With r2SCAN meta-GGA, we obtain for CrMnP (P-62m, #189) a mean Bader charge on chromium atoms of 0.88 e, a mean Bader charge on manganese atoms of 0.57 e and a mean Bader charge on phosphorus atoms of -1.45 e. With r2SCAN meta-GGA, we obtain for Nb2Mn21B6 (Fm-3m) a mean Bader charge on niobium atoms of 0.81 e, a mean Bader charge on manganese atoms of 0.25 e and a mean Bader charge on boron atoms of -1.14 e. Calculations on Li2PbMgO4 (I-4m2, #119) with r2SCAN meta-GGA yield a nearest-neighbour Mg–O distance of 2.07 Å, a nearest-neighbour Pb–O distance of 2.12 Å and a nearest-neighbour Li–O distance of 2.17 Å. With r2SCAN meta-GGA, we obtain for SmZn3P3 (P63/mmc) an ab-plane effective electron mass of 0.38 m₀ and an effective electron mass in the c direction of 0.90 m₀. With r2SCAN shifted to the HSE06 gap, we obtain for Li4Y3AsS8 (R-3m, #166) a n⊥c (λ = 589 nm) of 2.90 and a refractive index at 589 nm for light polarized along c of 2.68. With r2SCAN meta-GGA, we obtain for Nb2RhSi2 (C2/m, #12) a nearest-neighbour Rh–Si distance of 2.30 Å and a nearest-neighbour Nb–Si distance of 2.62 Å. Calculations on Cu5AuZn2 (Pbam, #55) with r2SCAN meta-GGA yield a volume-normalized absorption cross section of a small nanosphere in water (400–700 nm) of 28 μm²/μm³ and a volume-normalized absorption cross section of a small nanosphere in water (700–1350 nm) of 0.94 μm²/μm³. Calculations on LaIrIn2Te (P4/mmm, #123) with r2SCAN+rVV10 (remark: metallic, and in good metals electrons carry most of the heat) yield a B/G ratio of 2.13, a longitudinal sound velocity of 3.91 km s⁻¹, a shear sound velocity of 2.10 km s⁻¹, an average speed of sound of 2.35 km s⁻¹, a θD of 228 K and a theoretical minimum κL of 0.48 W/m-K.